Task: estimate the r²SCAN result for Cu2HfP2 [P-3m1].
Answer: frequency of the lowest Γ-point optical mode (negative values denote imaginary frequencies) 110.0 cm⁻¹

Task: estimate the r²SCAN result for the strontium zirconium nickel antimonide Sr2ZrNi3Sb4 [P-4m2].
Answer: frequency of the lowest Γ-point optical mode (negative values denote imaginary frequencies) 20.94 cm⁻¹

Task: estimate the PET-OMat-S (machine-learned potential) result for Si2HfVN4 [R3m].
Answer: frequency of the lowest Γ-point optical mode (negative values denote imaginary frequencies) -133.7 cm⁻¹

Task: estimate the PET-OMat-S+D3(BJ) (machine-learned potential) result for La2SnN2Se2 [I4/mmm].
Answer: frequency of the lowest Γ-point optical mode (negative values denote imaginary frequencies) 69.07 cm⁻¹

Task: estimate the PET-OMAD-S+D3(BJ) (machine-learned potential) result for HfSeS4 [P2/m].
Answer: frequency of the lowest Γ-point optical mode (negative values denote imaginary frequencies) 44.72 cm⁻¹

Q: What does PBEsol give for intermetallic Fe2PtPd [Pmmm]?
A: The frequency of the lowest Γ-point optical mode (negative values denote imaginary frequencies) is 91.57 cm⁻¹.

Task: estimate the PBEsol result for Cs3K2AgSb2 [R-3m].
Answer: frequency of the lowest Γ-point optical mode (negative values denote imaginary frequencies) 34.89 cm⁻¹

Task: estimate the PET-MAD-S 1.6 (machine-learned potential) result for intermetallic Mg2Ga2Sn3 [P-1] (remark: doubtful).
Answer: frequency of the lowest Γ-point optical mode (negative values denote imaginary frequencies) 18.35 cm⁻¹

Task: estimate the SevenNet-0 (machine-learned potential) result for InAlPSb [P3m1].
Answer: frequency of the lowest Γ-point optical mode (negative values denote imaginary frequencies) 60.84 cm⁻¹

Q: What does EAM (force field) give for Ta5Ag [C2/m] (remark: doubtful: it relaxed to a cell whose proportions differ from the given one's by over 8%)?
A: The frequency of the lowest Γ-point optical mode (negative values denote imaginary frequencies) is 72.90 cm⁻¹.

Q: What does MACE-MPA-0 (machine-learned potential) give for the silver bismuth antimonide Ag8Bi2Sb [C2/m]?
A: The frequency of the lowest Γ-point optical mode (negative values denote imaginary frequencies) is -32.41 cm⁻¹.

Task: estimate the PBEsol result for La2Cu2AlInGa4 [Pmm2].
Answer: frequency of the lowest Γ-point optical mode (negative values denote imaginary frequencies) 65.53 cm⁻¹

Q: What does rev-vdW-DF2 give for GeGaPSe [P3m1]?
A: The frequency of the lowest Γ-point optical mode (negative values denote imaginary frequencies) is 63.77 cm⁻¹.

Q: What does rVV10 give for Sr3In2O4Te2 [R-3m]?
A: The frequency of the lowest Γ-point optical mode (negative values denote imaginary frequencies) is 13.12 cm⁻¹.

Q: What does PET-MAD-S 1.6 (machine-learned potential) give for the silver indium tin antimonide Ag4InSnSb2 [P-4m2]?
A: The frequency of the lowest Γ-point optical mode (negative values denote imaginary frequencies) is 17.47 cm⁻¹.

Q: What does r²SCAN give for Ag6PO5Br [F-43m]?
A: The frequency of the lowest Γ-point optical mode (negative values denote imaginary frequencies) is -35.41 cm⁻¹.